When an O₂ molecule at an interstitial site in amorphous InGaZnO with an In:Ga:Zn ratio of 3:1:1 is calculated with DD-PBE0 (remark: a learned potential made the glass; not checked against measurements, and a related check on crystals missed), the standard deviation of the defect transition level between charge states 0 and -2 across sites neighbouring voids is 0.20 eV and the standard deviation of the defect transition level between charge states -1 and -2 across sites neighbouring voids is 0.27 eV.